First-principles data

Formula	Case	Functional	Remark	Result
Cu (111), bare	reaction [C3H7O]* + HfCp(NMe2)3 → NMe2* + [C3H7O]Hf(C5H5)(NMe2)2 (HfCp(NMe2)3 = (cyclopentadienyl)tris(dimethylamido)hafnium) at a full inhibitor layer of isopropanol (bound by iPrOH → C3H7O* + ½ H2; 3.4 per nm²), less one molecule per cell,, 1.48 nm² cell, gas at 10 Pa	transition-state theory on r²SCAN+rVV10	not checked against measurements; a lower path may exist; with estimated vibrations	log10 of the net rate per site in s⁻¹ at 150 °C, ignoring competing reactions -12.3; log10 of the net rate per site in s⁻¹ at 250 °C, ignoring competing reactions -11.0; log10 of the net rate per site in s⁻¹ at 350 °C, ignoring competing reactions -10.1
bare TiN(100)	reaction Co(CO)3(NO) → O* + C3CoNO3* at a full inhibitor layer of butanethiol (bound by BuSH → C4H9S* + ½ H2; 5.6 per nm²), 1.78 nm² cell, gas at 10 Pa	transition-state theory on optB88-vdW//r²SCAN+rVV10	not checked against measurements; a higher saddle may lie on the way; an unconfirmed saddle; its electronic state is in doubt; the inhibitors move aside, over an unknown barrier; the reference layer relaxed to a lower form; with estimated vibrations	log10 of the net rate per site in s⁻¹ at 150 °C, ignoring competing reactions -29.2; log10 of the net rate per site in s⁻¹ at 250 °C, ignoring competing reactions -24.0; log10 of the net rate per site in s⁻¹ at 350 °C, ignoring competing reactions -21.5
amorphous HfO2 surface bearing 6.7 OH groups per nm²	tetrakis(dimethylamido)hafnium adsorbed on a full inhibitor layer of benzotriazole (bound by benzotriazole + OH* → C6H4N3* + H2O; 4.2 per nm²), less one molecule per cell,, 1.19 nm² cell	HSE06-D3(BJ)//r²SCAN+rVV10	not checked against measurements; one patch of a glass that a learned potential made	adsorption energy for molecular (undissociated) adsorption, negative if favorable -0.86 eV
α-cristobalite SiO2(101) with 4.9 OCH3 per nm²	reaction OMe* + HfCl4 → Cl* + HfCl3(OMe), 1.63 nm² cell	HSE06-D3(BJ)//r²SCAN+rVV10	not checked against measurements	energy change of reaction from isolated reactants to adsorbed products 0.06 eV; ΔE_rxn (separated reactants → separated products) 0.32 eV; by-product desorption energy 0.26 eV